Calculated properties

Formula & Symmetry & System & measured & Functional & Result \\
\hline
tetragonal Al$_{12}$Ni & I4/mmm & (105) surface, spin-restricted & - & r2SCAN & electron work function 4.10 eV \\
La2Rh2In & P4/mbm & - & - & r2SCAN & E$_f$ -0.78 eV atom⁻¹ \\
monoclinic ClCu$_3$I$_2$ & C2/m & - & - & r2SCAN & theoretical bandgap 2.03 eV \\
antiperovskite InLu$_3$N & - & (110) surface & - & PBE & surface energy σ 1.46 J/m² \\
trigonal zinc arsenate & P$\bar{3}$ & - & - & r2SCAN & E$_f$ -1.49 eV atom⁻¹ \\
silicon (dopant: gallium, concentration: 10^19.84 atoms/cm³, growth temperature: 880 °C) & - & - & - & VASP (PBEsol with hybrid band edges) & log10 of the hole concentration in cm⁻³ 19.84; log10(compensating charge concentration [cm^-3]) 16.13; supersaturation of the dopant 0.194 eV \\
rhombohedral CaHgO$_2$ & R$\bar{3}$m & - & - & DD-r2SCANH with spin-orbit coupling & theoretical bandgap 4.70 eV \\
β-thorium disilicide & - & - & formation enthalpy -174.1 kJ/mol, or -0.6015 eV/atom (hexagonal, 298 K) & r2SCAN+rVV10 & E$_f$ -0.65 eV atom⁻¹ \\